Calculated properties

* intermetallic Co₈IrAg₂Cu in Pm: r2SCAN meta-GGA (remark: doubtful: it includes the strain energy of another functional's geometry) energy of mixing from Co9Ag2Cu and Ir9Ag2Cu in the Pm structure -3.147 meV/atom